Calculated properties

PBEsol + Landauer transport run on Zn-doped Σ5 (210)[001] symmetric tilt grain boundary in bcc W, W-site substitution, solute areal density 1.11 nm⁻² (remark: the same calculation in r2SCAN missed its lab check on pure metals' clean boundaries; may not be converged) finished: specific resistance added to the clean boundary's = 0.060 fΩ m², specific resistance = 1.39 fΩ m², mean electron reflection probability = 56.5 %, Landauer conductance per area = 0.4066 ×10¹⁵ S/m²